Simulation summary

PET-OMAD-S (machine-learned potential) predicts that tetragonal CCdHfSc₂ in P4/mmm has a GH of 75.00 GPa, an E_VRH of 182.9 GPa, a second-order elastic constant C11 of 202.0 GPa, a second-order elastic constant C12 of 49.87 GPa, a second-order elastic constant C13 of 55.73 GPa and a second-order elastic constant C33 of 258.8 GPa.

PET-OMAD-S+D3(BJ) (machine-learned potential) predicts that monoclinic LaSe₈Y₃ in Cm has a GH of 17.21 GPa, an E_VRH of 47.05 GPa, a highest Γ-point phonon frequency of the simulation cell of 275.8 cm-1, a polycrystalline Poisson's ratio ν (Hill average) of 0.367, an isotropic aggregate VP of 3.804 km s⁻¹ and a vt (polycrystal) of 1.745 km s⁻¹.

PET-OMAD-S (machine-learned potential) predicts that orthorhombic AlTaZr in Imma has a GH of 59.04 GPa, an E_VRH of 153.9 GPa, a polycrystalline Poisson's ratio ν (Hill average) of 0.303, an isotropic aggregate VP of 4.866 km s⁻¹, a vt (polycrystal) of 2.585 km s⁻¹ and a Debye temperature (elastic) of 323.8 K.

PET-OMat-S (machine-learned potential) predicts that tetragonal Ag₂HgS₄Si in I4̄2m has a GH of 18.84 GPa, an E_VRH of 50.75 GPa, a second-order elastic constant C11 of 70.59 GPa, a second-order elastic constant C12 of 47.72 GPa, a second-order elastic constant C13 of 46.59 GPa and a second-order elastic constant C33 of 73.00 GPa.

MACE-MPA-0 (machine-learned potential) predicts that tetragonal FeLaNiSi₂ in I4̄m2 has a GH of 69.92 GPa, an E_VRH of 172.0 GPa, a second-order elastic constant C11 of 213.0 GPa, a second-order elastic constant C12 of 43.71 GPa, a second-order elastic constant C13 of 72.43 GPa and a second-order elastic constant C33 of 156.3 GPa.

PBEsol gives cubic F₆SrTh in Fm3̄m a GH of 16.66 GPa, an E_VRH of 44.66 GPa, a second-order elastic constant C11 of 123.8 GPa, a second-order elastic constant C12 of 8.04 GPa and a second-order elastic constant C44 of 4.66 GPa.

MACE-MPA-0+D3(BJ) (machine-learned potential) gives rhombohedral Br₆Cs₂HgSn in R3̄ a GH of 6.50 GPa, an E_VRH of 17.95 GPa, a second-order elastic constant C11 of 33.79 GPa, a second-order elastic constant C12 of 23.96 GPa, a second-order elastic constant C13 of 19.68 GPa and a second-order elastic constant C33 of 30.38 GPa.

PET-OMat-S (machine-learned potential) predicts that Mo2Ge3 in I4/mmm has a GH of 46.61 GPa, an E_VRH of 127.5 GPa, a second-order elastic constant C11 of 247.0 GPa, a second-order elastic constant C12 of 134.0 GPa, a second-order elastic constant C13 of 103.4 GPa and a second-order elastic constant C33 of 276.4 GPa.

SevenNet-l3i5 (machine-learned potential) gives cubic CuMgNbNi in F4̄3m a GH of 42.47 GPa, an E_VRH of 115.0 GPa, a second-order elastic constant C11 of 172.0 GPa, a second-order elastic constant C12 of 110.2 GPa, a second-order elastic constant C44 of 52.54 GPa and a polycrystalline Poisson's ratio ν (Hill average) of 0.353.

PET-MAD-S 1.6 (machine-learned potential) predicts that monoclinic As₄Ba₃Be₂ in C2/m has a GH of 26.48 GPa, an E_VRH of 65.32 GPa, a polycrystalline Poisson's ratio ν (Hill average) of 0.233, an isotropic aggregate VP of 3.876 km s⁻¹, a vt (polycrystal) of 2.286 km s⁻¹ and a Debye temperature (elastic) of 252.7 K.

PET-OMat-S (machine-learned potential) predicts that hexagonal HfN₂Nb in P6̄m2 (superlattice with a 1 + 1 repeat) has a GH of 149.5 GPa, an E_VRH of 382.4 GPa, a highest Γ-point phonon frequency of the simulation cell of 636.1 cm-1, a polycrystalline Poisson's ratio ν (Hill average) of 0.279, an isotropic aggregate VP of 6.644 km s⁻¹ and a vt (polycrystal) of 3.680 km s⁻¹.

PET-OMat-S (machine-learned potential) predicts that trigonal SSeSn₃Te in P3m1 has a GH of 17.37 GPa, an E_VRH of 44.21 GPa, a polycrystalline Poisson's ratio ν (Hill average) of 0.273, an isotropic aggregate VP of 3.117 km s⁻¹, a vt (polycrystal) of 1.742 km s⁻¹ and a Debye temperature (elastic) of 188.4 K.

MACE-MPA-0 (machine-learned potential) gives trigonal Bi₂La₃Sb in P3̄m1 a GH of 30.61 GPa, an E_VRH of 75.76 GPa, a second-order elastic constant C11 of 87.92 GPa, a second-order elastic constant C12 of 25.16 GPa, a second-order elastic constant C13 of 33.43 GPa and a second-order elastic constant C33 of 73.29 GPa.

PET-OMAD-S+D3(BJ) (machine-learned potential) predicts that InSb3STe2Se3 in Cm has a GH of 20.82 GPa, an E_VRH of 55.00 GPa, a highest Γ-point phonon frequency of the simulation cell of 200.3 cm-1, an E_mix (ref. InSb₃STe₅ and InSb₃SSe₅, both Cm) of -4.862 meV/atom and a polycrystalline Poisson's ratio ν (Hill average) of 0.321.

SevenNet-l3i5 (machine-learned potential) predicts that orthorhombic MoNiTi in Fmmm (remark: doubtful: it relaxed to a cell whose proportions differ from the given one's by over 8%) has a GH of 34.67 GPa, an E_VRH of 97.81 GPa, a polycrystalline Poisson's ratio ν (Hill average) of 0.411, an isotropic aggregate VP of 5.407 km s⁻¹, a vt (polycrystal) of 2.104 km s⁻¹ and a Debye temperature (elastic) of 292.5 K.

SevenNet-l3i5 (machine-learned potential) gives monoclinic C₃Ge₄Si₂Sn₃ in Cm a GH of 30.56 GPa, an E_VRH of 82.18 GPa, a highest Γ-point phonon frequency of the simulation cell of 742.0 cm-1, an E_mix (ref. SnGe₂C and SnSi₂C, both R3m) of -53.57 meV/atom, a polycrystalline Poisson's ratio ν (Hill average) of 0.344 and a Vickers hardness (empirical model) of 4.615 GPa.